Simulation summary

r²SCAN+rVV10 gives a shorted capacitor of tetragonal (P4mm) PbTiO3 (001) between Pt(001) electrodes (13 cation planes thick, ending in PbO, fcc Pt strained to fit the film, abrupt single-domain model, at the interface that the polarization points toward) (remark: not checked against measurements) a distance from the film's outermost cations to the electrode's first plane of 2.68 Å, a buckling of the electrode's first plane of 0.05 Å, a Bader charge of the nearer half of the electrode of -2.08 e/nm², a mean Bader charge of the film's outermost O of -1.16 e and a greatest height of the film's O beyond its outermost cations of -0.46 Å.